| compound | symmetry | case | method | remark | result |
|---|---|---|---|---|---|
| amorphous SiO$_{2}$ with 4.1 OH/nm² | - | band of the Si-O stretch of O bonded to Hf and Si (mixed with the Si-O stretch of OH bonded to Si; the lower in wavenumber of 2 such; one mode per cell) at the reacting site before the step (O)2Hf(NEtMe)2* + H2O → (O)2Hf(NEtMe)(OH)* + HNEtMe (earlier: Hf(NEtMe)4 binds at O-H and loses NEtMe as HNEtMe, then the grafted group loses NEtMe as HNEtMe to another O-H), in-plane cell area of 1.5 nm² | rev-vdW-DF2 | such values missed their lab check in r2SCAN+rVV10; one small patch, and a learned potential made the glass | harmonic frequency 969 cm⁻¹ |
| amorphous In-Zn-O with In:Zn = 5:1 | - | metal atom (of those within 4 Å) whose 1s level changes most at interstitial H (charge +1) | LAK on r²SCAN geometries | such values missed their lab check, which had only other elements; a learned potential made the glass; some sites include a lasting rearrangement of the glass | site-averaged magnitude of C_Q for ¹¹⁵In (21 sites with In in that position) 210 MHz; min abs(C_Q) for ¹¹⁵In over 21 sites where that atom is In 70 MHz; upper end of the range of ¹¹⁵In C_Q magnitudes at 21 indium sites 323 MHz; 1σ spread in the magnitude of C_Q(¹¹⁵In) across 21 In sites 79 MHz; 3-site mean of the magnitude of C_Q = eQV_zz/h for In-115 bound to 4 O 228 MHz; 11-site mean of the magnitude of C_Q = eQV_zz/h for In-115 bound to 5 O 252 MHz |
| protolytic elimination of HF from NbF$_{2}$I$_{3}$ + HI to form NbFI$_{4}$ in the gas phase | - | - | ωB97M-V//ωB97X-D3(BJ) | - | transmission coefficient κ (Eckart tunneling, highest TS, 100 °C) 1.6; transmission coefficient κ (Eckart tunneling, highest TS, 200 °C) 1.3; transmission coefficient κ (Eckart tunneling, highest TS, 300 °C) 1.2; transmission coefficient κ (Eckart tunneling, highest TS, 400 °C) 1.2 |
| wurtzite GaN | P63mc | S on N's site next to a vacancy of N, charge +1, spin 1/2, about C1 symmetry, nucleus: Ga with 4 N at 1.94 to 1.95 Å, 5.46 Å from the atom with the most spin | DD-PBE0 on HSE06 geometries | - | ⁶⁹Ga quadrupolar coupling constant C$_{Q}$ 2.94 MHz; Voronoi spin population of the atom 0.006 electrons |
| bare (0001) β-Si$_{3}$N$_{4}$ | - | C atom (bonded to 3 H and C; 1.9 Å above the adsorbate-free surface's top heavy atom) of intact adsorbed Si(OEt)4, at a coverage of 0.67/nm² | HSE06 ΔSCF on r²SCAN+rVV10 geometries | its lab check passed, but had no case like this; the surface is metastable, as it has a lower form; partly dissociated, with a bond stretched by over 18% | C 1s binding energy (referenced to the vacuum level of the adsorbate-free surface, calibrated to one measured line) 291.04 eV |
| carborundum (10$\bar{1}$4) | P6$_{3}$mc | 4H, 16.5-Å-thick slab, (1×1) surface cell relaxed, cut across the 0.16 Å interplanar gap, Si- and C-terminated faces, C atom lying 0.95 Å beneath the topmost atom of the Si-terminated face | r2SCAN | may depend on the slab's thickness | z − z$_{bulk}$ (z along the outward surface normal) 0.08 Å; lateral displacement relative to the bulk-terminated position 0.20 Å; QTAIM atomic charge -2.67 e; closest C-Si contact 1.889 Å; atomic magnetic moment 0.05 Bohr magnetons |
| non-crystalline HfO$_{2}$ layer over a non-crystalline SiO$_{2}$ underlayer | - | O atom (bonded to 1 Si at 1.62 Å and 1 Hf at 1.98 Å with an angle of 130°; 2.4 Å from the defect's centre; 1.5 Å into the amorphous SiO2 from the interface) at interstitial H (charge -1; 1.5 Å into the amorphous SiO2 from the interface) in a stack | HSE06 ΔSCF | atoms' shifts narrowly missed their lab check; one small model of the interface | O 1s core-level shift (CLS) referenced to the same atom in the defect-free cell -2.52 eV |
| amorphous HfO2 with 6.7 F per nm² | - | surface Hf atom (bonded to 3 O and 3 F, and to O of the adsorbate; 2.7 Å below the adsorbate-free surface's top heavy atom) beside intact adsorbed Mo(CO)6, coverage 0.84 per nm² | PBEsol ΔSCF on r²SCAN+rVV10 geometries | its lab check passed, but had no case like this; one small patch, and a learned potential made the glass; the surface is metastable, as it has a lower form; less sure for a transition metal in a compound | Hf 4f7/2 core-level shift with respect to the substrate line 0.76 eV |
| alpha-Al2O3 | R-3c | Mg on Al's site next to Y on Al's site, charge +1, spin 1, about C1 symmetry | r²SCAN on HSE06 geometries | - | spin population summed over all Al atoms -0.03 electrons; spin population summed over all Mg atoms 0.00 electrons; spin population summed over all O atoms 2.02 electrons; spin population summed over all Y atoms 0.01 electrons |
| hydroxylated (001) surface of anatase TiO$_{2}$ with 4.7 terminal OH groups per nm² | - | Hf atom (bonded to 3 N and 5 C) of intact adsorbed HfCp(NMe2)3, at a coverage of 0.78/nm² | HSE06 ΔSCF on r²SCAN+rVV10 geometries | its lab check passed, but had no case like this; the real surface's full reconstruction is left out; its calibration, in a metal, may not carry over; at best metastable, as a reacted form is lower; less sure for a transition metal in a compound | Hf 4f7/2 binding energy (referenced to the vacuum level of the adsorbate-free surface, calibrated to one measured line) 21.13 eV |
| zinc-blende-type AlN alloyed with Sr and Zr at cation fractions of 8.33% and 8.33%, respectively | - | no applied stress, one SQS realization with cell contents Al$_{40}$Sr$_{4}$Zr$_{4}$N$_{48}$ | r²SCAN+rVV10 | - | effective coordination number around N 3.7; mean bond length of nitrogen atoms 1.919 Å |
| amorphous In-Ga-O with In:Ga = 3:1 | - | O atom (of a hydroxyl; neighbours Ga at 2.05 Å (which has 6 O), In at 2.15 Å (6 O); H at 0.973 Å; 0.97 Å from the defect) at interstitial H (charge +1; as a hydroxyl; nearest metals Ga at 2.2 Å, In at 2.6 Å, In at 3.0 Å, Ga at 3.1 Å and In at 3.2 Å), spectrum broadened by 1 eV, photon energies calibrated using the experimental ZnO peak | r²SCAN with half a core hole | not checked against measurements; a learned potential made the glass | O K-edge absorption cross section at the 1st of 5 peaks 1.09 Mb; O K-edge absorption cross section at the 2nd of 5 peaks 1.00 Mb; O K-edge absorption cross section at the 3rd of 5 peaks 0.83 Mb; oxygen K-edge X-ray absorption cross section at peak 4 of 5 0.66 Mb; oxygen K-edge X-ray absorption cross section at peak 5 of 5 0.58 Mb |
| indium monophosphide | F$\bar{4}$3m | ordered alloy with boron at a site fraction x = 1/8 on the indium sublattice, F$\bar{4}$3m In$_{7}$BP$_{8}$ cell, zero net charge, (111)[11$\bar{2}$] shear deformation with all other strains free to relax | r2SCAN | - | In-P bond length (most elongated bond of this type) under a shear strain of 0% 2.614 Å; In-P bond length (most elongated bond of this type) under a shear strain of 1.4% 2.619 Å; In-P bond length (most elongated bond of this type) under a shear strain of 3.5% 2.628 Å; In-P bond length (most elongated bond of this type) under a shear strain of 7% 2.646 Å; In-P bond length (most elongated bond of this type) under a shear strain of 10.5% 2.666 Å; In-P bond length (most elongated bond of this type) under a shear strain of 14% 2.688 Å |
| C | Fd-3m | Ni on C's site, charge -1, spin 3/2, about Td symmetry, nucleus: C with 4 C at 1.52 to 1.55 Å, 3.92 Å from the atom with the most spin, mean of 12 alike | HSE06 | - | smallest-magnitude principal component of the carbon-13 HFC tensor 6.96 MHz; ¹³C hyperfine principal value A$_{2}$ (intermediate in magnitude) 6.97 MHz; A(¹³C) principal value (largest in magnitude) 10.0 MHz; core spin-polarisation contribution to the ¹³C Fermi contact term -0.79 MHz |
| gas-phase ligand-exchange reaction Ti(CH$_{3}$CH(CH$_{3}$)O)4 + SiH$_{2}$Cl$_{2}$ → Ti(CH$_{3}$CH(CH$_{3}$)O)3Cl + SiH$_{2}$ClOCH(CH$_{3}$)$_{2}$ | - | - | ωB97M-V//ωB97X-D3(BJ) | not checked against measurements | molar reaction enthalpy Δ$_{r}$H at T = 298 K -44.8 kJ/mol; ΔG of reaction at 100 °C and 1 bar -49.8 kJ/mol; ΔG of reaction at 200 °C and 1 bar -51.2 kJ/mol; ΔG of reaction at 300 °C and 1 bar -52.5 kJ/mol; ΔG of reaction at 400 °C and 1 bar -53.9 kJ/mol |
| tetragonal lead(II) titanate | - | interstitial Co atom | r2SCAN | - | shortest Co–O separation, defect charge 0 2.00 Å |
| (111) surface of silicon with every outermost atom terminated by a single hydrogen atom | - | etch step (*Si)SiI3 + HF(g) → *SiH + SiI3F(g) (HF breaking the last Si-Si back bond), simulation cell of 1.15 nm² | rev-vdW-DF2//r²SCAN+rVV10 | not checked against measurements | E$_{ads}$ of the reactant (negative if bound) -0.22 eV; reaction energy from separated reactants to separated products -0.65 eV; adsorbed product complex energy with respect to the isolated reactants -1.02 eV; E$_{des}$ of the gaseous product 0.37 eV |
| TiSi2 | Fddd | randomly placed Al atoms on Si sites, 11.9 per 100 lattice sites, or 18% of the Si sites | PBEsol | - | smallest nearest-neighbour separation between aluminum atoms 2.61 Å; minimum interatomic distance r$_{min}$ for Al-Ti pairs 2.55 Å; minimum interatomic distance r$_{min}$ for Al-Si pairs 2.52 Å; smallest nearest-neighbour separation between titanium atoms 3.01 Å; minimum interatomic distance r$_{min}$ for Ti-Si pairs 2.48 Å; smallest nearest-neighbour separation between silicon atoms 2.48 Å |
| Zr(NMe2)4 adsorbed on bare TiN(111), ending in Ti | - | coverage 0.68 per nm², intact | vdW-DF2 | the same calculation in r2SCAN+rVV10 missed its lab check; at best metastable, as a reacted form is lower in r2SCAN+rVV10 | energy of adsorption, negative when adsorption is favorable -2.13 eV |
| reactant complex of the gas-phase ligand exchange MoOF4 + Al(N(CH3)2)3 → MoO(N(CH3)2)F3 + Al(N(CH3)2)2F | - | S = 0 | PW6B95-D3(BJ)//ωB97X-D3(BJ) | not checked against measurements | enthalpy at 298 K with respect to the infinitely separated reactants -100.4 kJ/mol |
| diamond-cubic Ge | Fd-3m | Ga on Ge's site next to interstitial F, at the measured lattice, charge 0, C1 but nearly Cs symmetry, local vibrational mode: the 2nd highest of 2 | PBEsol | - | harmonic frequency calculated in the 64-atom host supercell with one k-point 303 cm⁻¹ |
| gaseous Zr(O)H2 | - | name: dihydridooxozirconium | G0W0@ωB97X-D3(BJ)//ωB97X-D3(BJ) | not checked against measurements | ionisation energy of occupied level 1, counted from the highest, degenerate levels grouped 10.2 eV; ionisation energy of occupied level 2, counted from the highest, degenerate levels grouped 10.8 eV; ionisation energy of occupied level 3, counted from the highest, degenerate levels grouped 11.7 eV; ionisation energy of occupied level 4, counted from the highest, degenerate levels grouped 11.9 eV; ionisation energy of occupied level 5, counted from the highest, degenerate levels grouped 26.2 eV; ionisation energy of occupied level 6, counted from the highest, degenerate levels grouped 37.6 eV |
| a C dangling bond (backed by three Si) with Al in place of the C near the interface of SiO2 on the polar faces of 4H-SiC | - | 0.9 Å into the 4H-SiC from interface 2, the C face, (000-1), of 4H-SiC against SiO2 | HSE06 | one site in one model; shallow levels aren't counted; includes a wider rearrangement of the stack; its depth differs with its charge | favoured charge state with the Fermi energy at the 4H-SiC VBM 4 e; thermodynamically stable charge state with the Fermi level at the 4H-SiC CBM -1 e |
| ferroelectric orthorhombic (Pca2_1) Hf$_{0.5}$Zr$_{0.5}$O$_{2}$(111) sandwiched between short-circuited Ir(111) electrodes | - | 6 cation planes thick, ordered alloy, fcc Ir strained to fit the film, abrupt single-domain model, polarization counted from cubic fluorite, with 1/2 H added for each outermost cation at its top interface, polarized away from the top interface, at the interface that the polarization points toward | r²SCAN+rVV10 | not checked against measurements | areal number density of film Hf to electrode Ir contacts 13.3 per nm²; minimum distance between Hf in the film and Ir in the electrode 2.96 Å; average Hf(film)–Ir(electrode) bond length 3.28 Å |